{"compound": "cubic HfIr2Zn", "space_group": "#225", "system": "neutral Vac_Ir, cell size N_atoms = 32", "method": "mBEEF", "mean density of states in a window of roughly ±0.4 eV centred on EF [states/eV per atom]": 0.254}
{"compound": "tetragonal Cu8Ni4InSn3", "space_group": "#107", "method": "PET-OMat-S (machine-learned potential)", "atomic volume [Å³/atom]": 13.9}
{"compound": "Sn3S4Se2", "system": "ultrathin sheet", "method": "r²SCAN", "electron affinity [eV]": 5.18}
{"compound": "Sc2RuPd", "space_group": "P4/mmm", "system": "(110) surface, 4.6 Å film", "method": "HSE", "theoretical band gap [eV]": 0.00}
{"compound": "tetragonal YFe2BSi", "space_group": "#107", "method": "GGA-PBEsol", "remark": "doubtful: it relaxed to a cell whose proportions differ from the given one's by over 8%", "polycrystalline transverse sound velocity [km s⁻¹]": 3.715, "ΘD (elastic) [K]": 524.1}
{"compound": "tetragonal Sr2Ag2In(101) surface", "space_group": "#127", "system": "9.4 Å thick layer", "method": "HSE", "mean density of states in a window of roughly ±0.2 eV centred on EF [states/eV per atom]": 0.521}
{"compound": "tetragonal Al(110) surface", "space_group": "#139", "system": "10.0 Å thick layer", "experiment": "Al (Fm-3m): mean surface energy = 1.08 J/m² (solid at melting point)", "method": "AM05", "remark": "doubtful: it includes the strain energy of another functional's geometry", "E_surf [J m-2]": 1.18}
{"compound": "monoclinic CsRbK4Br6", "space_group": "#12", "method": "GGA-PBEsol", "atomic volume [Å³/atom]": 37.6}